Calculated properties

Compound; Symmetry; Theory; Unscreened intraband plasma energy [eV]; Energy of the lowest-lying plasmon [eV]; −ε′/ε″ (633 nm); Absorptance averaged over the solar spectrum in the opaque limit [%]; Luminous transmittance T_lum for a 10 nm thin film [%]; Mean ε2 over 800–2500 nm (interband only, no Drude term)
AgCa4In12; Im-3m; DFT-r2SCAN; 4.91; 11.25; 1.3; 22; 24; 71